Computed values

compound; symmetry; theory; result
Ca3Ag8; No. 229; DFT-r2SCAN; electrons outside the atoms per formula unit 0.34
ZnGa3Al4; No. 44; DFT-r2SCAN; "permittivity at 633 nm (ε1) -53; permittivity at 633 nm (ε2) 28"